DFT results

When Zr8V [I4/mmm] (-1.5% biaxial strain in the (001) plane) is calculated with r2SCAN, the DOS within ~0.2 eV of E_F is 1.628 states/eV per atom and the average in-plane stress (tensile positive) is -1.071 GPa. When the iron manganese sulfide FeMn2S4 [C2/m] is calculated with PBEsol, the polycrystalline longitudinal sound velocity is 7.040 km s⁻¹, the v_t (polycrystal) is 4.272 km s⁻¹ and the Debye temperature from elastic constants is 602.5 K.